Simulation summary

## tetragonal K3TlBr4 (I4/mmm, no. 139)
r2SCAN+rVV10 shifted to the HSE06 gap results
direct absorption onset at α = 1 μm⁻¹: 3.99 eV
calculated absorption edge offset above E_g: 0.02 eV
direct absorption onset at α = 10 μm⁻¹: 4.22 eV
direct optical absorption coefficient α at λ = 589 nm: 0.00 per μm
ideal solar cell efficiency for a 0.5 μm thick absorber with direct absorption only: 0.0 %

## orthorhombic CsSrI3 (Cmcm, no. 63)
r2SCAN shifted to the HSE06 gap+SOC results
refractive index extrapolated to infinite wavelength: 1.83
high-frequency dielectric constant: 3.37
589 nm refractive index: 1.88
long-wavelength refractive-index anisotropy: 0.008
birefringence at a wavelength of 589 nm: 0.009
constringence: 26

## orthorhombic ZrMoP (Pnma, no. 62)
r²SCAN results
bare intraband plasma frequency ħω_p: 4.01 eV
smallest principal Drude plasma energy ħω_p: 3.11 eV
energy of the lowest-lying plasmon: 20.64 eV
solar absorptance of an opaque sample: 41 %
visible light transmittance of a 10 nm film: 22 %
width of the energy range where the principal components of Re ε differ in sign: 0.00 eV

## Sn5AsTe4 (I4)
r2SCAN+rVV10 results
cell volume per atom: 29.9 A^3/atom

## triclinic C10H10S8 (P-1, no. 2)
r2SCAN+rVV10 results
effective mass of holes in a direction inclined at 13° to [1−11]: 3.6 m₀
effective mass of holes in a direction inclined at 11° to [1−1−1]: 8.1 m₀

## hexagonal Sc6Ga2Al (P-62m, no. 189)
r²SCAN results
average atomic basin volume of scandium from Bader analysis: 14.7 Å³
average atomic basin volume of gallium from Bader analysis: 33.5 Å³
average atomic basin volume of aluminum from Bader analysis: 36.1 Å³

## monoclinic Tl2CdU2Se6 (C2/m, no. 12)
r2SCAN+rVV10 results
calculated E_g (with SOC): 0.07 eV

## C4H14O8P2Zn (C2/c)
r2SCAN+rVV10 results
energy above the ground-state hull: 42 meV atom⁻¹
atomization energy per atom: 4.28 eV atom⁻¹
mass density: 1.94 g/cm3